Calculations on a Hg atom occupying a Sn lattice site in rutile tin dioxide (charge +1, spin 1/2, about C2h symmetry, nucleus: Sn with 6 O at 2.03 to 2.07 Å, 2.04 Å from the atom with the most spin, mean of 2 alike) with DD-PBE0 on HSE06 geometries yield a Voronoi spin population of the atom of -0.001 electrons.

Calculations on a Hf atom occupying a Si lattice site paired with a Hf atom occupying a Si lattice site in alpha-quartz silica (charge +1, spin 1/2, about C1 symmetry, nucleus: Hf with 4 O at 1.90 to 2.08 Å, part of the defect, 2.08 Å from the atom with the most spin) with DFT-HSE06 yield a Voronoi spin population of the atom of -0.003 electrons, a s contribution to the site's PAW-sphere spin magnetisation of -0.001 electrons, a PAW-sphere p spin population of the atom of 0.001 electrons and a d-projected spin magnetization within the atom's PAW sphere of -0.009 electrons.

With r²SCAN on HSE06 geometries, we obtain for Li on Ga's site next to Sn on Ga's site in beta-Ga2O3 [C2/m] (charge +1, spin 1, on the Ga site with 4 O at a mean 1.84 Å and the Ga site with 6 O at a mean 2.00 Å, about Cs symmetry, nucleus: Ga with 4 O at 1.81 to 1.89 Å, 1.89 Å from the atom with the most spin, mean of 2 alike) a Voronoi spin population of the atom of -0.007 electrons.

With PBEsol on HSE06 geometries, we obtain for a Si atom occupying a Ga lattice site paired with H in an interstitial position in gallium arsenide (GaAs) (charge +1, spin 1/2, about C3v symmetry, nucleus: Ga with 4 As at 2.44 to 2.46 Å, 6.8 Å from the atom with the most spin, mean of 3 alike) (remark: this charge is never the stable one) a Voronoi spin population of the atom of 0.009 electrons.

With PBEsol on HSE06 geometries, we obtain for a Fe atom occupying a Si lattice site in 3C-silicon carbide [F$\bar{4}$3m] (3C polytype, charge 0, spin 2, about C3v symmetry, nucleus: Fe with 4 C at 1.97 to 1.99 Å, part of the defect and with the most spin) (remark: may be spin-contaminated) a Voronoi spin population of the atom of 2.977 electrons.

With DFT-HSE06, we obtain for a F atom occupying an O lattice site paired with a Hf atom occupying a La lattice site in hexagonal lanthanum oxide (charge -1, spin 1/2, on the O site with 6 La at a mean 2.73 Å, about C1 symmetry, nucleus: Hf with 5 O at 2.04 to 2.13 Å, part of the defect, 4.2 Å from the atom with the most spin) (remark: the cell is far too small for this state) a Voronoi spin population of the atom of 0.000 electrons, a PAW-sphere p spin population of the atom of 0.001 electrons and a d-projected spin magnetization within the atom's PAW sphere of -0.003 electrons.

With DD-PBE0 on HSE06 geometries, we obtain for a Ti atom occupying a Hf lattice site paired with H in an interstitial position in polar orthorhombic hafnium oxide [Pca2$_1$] (charge -2, spin 1/2, about C1 symmetry, nucleus: Hf with 7 O at 2.05 to 2.29 Å, 3.39 Å from the atom with the most spin) (remark: the electron may be partly the host's own) a Voronoi spin population of the atom of 0.003 electrons.

With DD-PBE0 on HSE06 geometries, we obtain for a Zr atom occupying an Y lattice site paired with the O self-interstitial in cubic yttrium oxide [Ia$\bar{3}$] (charge 0, spin 1/2, on the Y site with 6 O at a mean 2.28 Å, about C1 symmetry, nucleus: Y with 6 O at 2.25 to 2.30 Å, 4.15 Å from the atom with the most spin) (remark: this charge is never the stable one) a Voronoi spin population of the atom of 0.004 electrons.

With DFT-HSE06, we obtain for an Y substitutional in cubic diamond (carbon) (charge +2, spin 3/2, about C3v symmetry, nucleus: Y with 12 C at 2.00 to 2.61 Å, part of the defect, 2.0 Å from the atom with the most spin) (remark: the ground state is unsure) a Voronoi spin population of the atom of 0.298 electrons, a s contribution to the site's PAW-sphere spin magnetisation of 0.107 electrons, a PAW-sphere p spin population of the atom of 0.173 electrons, a d-projected spin magnetization within the atom's PAW sphere of 0.430 electrons and a f-orbital spin population in the atom's PAW sphere of 0.082 electrons.

With DFT-HSE06, we obtain for a F atom occupying an O lattice site paired with a F atom occupying an O lattice site in hafnium silicate (HfSiO$_4$) [I4$_1$/amd] (charge +1, spin 1/2, about C2 symmetry, nucleus: Hf with 8 O at 2.11 to 2.27 Å, 3.66 Å from the atom with the most spin, mean of 2 alike) (remark: this charge is never the stable one) a Voronoi spin population of the atom of 0.005 electrons and a d-projected spin magnetization within the atom's PAW sphere of 0.004 electrons.

Calculations on an Al atom occupying a Zr lattice site paired with a Ta atom occupying a Zr lattice site in monoclinic zirconia [P2$_1$/c] (charge +1, spin 1/2, about C1 symmetry, nucleus: Al with 6 O at 1.85 to 2.07 Å, part of the defect, 2.07 Å from the atom with the most spin) with r²SCAN on HSE06 geometries (remark: a lower, rearranged state exists) yield a Voronoi spin population of the atom of -0.008 electrons.

With PBEsol on HSE06 geometries, we obtain for Be in an interstitial position in silicon (Si) (charge +1, spin 1/2, about D3d symmetry, nucleus: Si with 4 Si at 2.35 to 2.36 Å, 3.56 Å from the atom with the most spin, mean of 6 alike) a Voronoi spin population of the atom of 0.021 electrons.

With DD-PBE0 on HSE06 geometries, we obtain for Bi on Zn's site in wurtzite ZnO [P63mc] (charge +2, spin 1/2, about C3v symmetry, nucleus: Bi with 4 O at 2.10 to 2.11 Å, part of the defect, 2.1 Å from the atom with the most spin) a Voronoi spin population of the atom of 0.140 electrons.

With DD-PBE0 on HSE06 geometries, we obtain for the S–vacancy pair in germanium (Ge) (at the measured lattice, charge -1, spin 1/2, about Cs symmetry, nucleus: Ge with 4 Ge at 2.46 to 2.53 Å, 2.53 Å from the atom with the most spin, mean of 2 alike) (remark: probably depends on the cell's size; sensitive to the k-mesh) a Voronoi spin population of the atom of 0.061 electrons.

With r²SCAN on HSE06 geometries, we obtain for Hg on Si's site in β-Si3N4 [P63/m] (charge -3, spin 1/2, about Cs symmetry, nucleus: Hg with 3 N at 2.21 to 2.42 Å, part of the defect and with the most spin) (remark: this charge is never the stable one) a Voronoi spin population of the atom of 0.445 electrons.

With PBEsol on HSE06 geometries, we obtain for an Y atom occupying a Zr lattice site paired with an Y atom occupying a Zr lattice site in zircon-type ZrSiO$_4$ (charge -1, spin 1/2, about Cs symmetry, nucleus: Si with 4 O at 1.58 to 1.68 Å, 1.68 Å from the atom with the most spin) a Voronoi spin population of the atom of -0.007 electrons.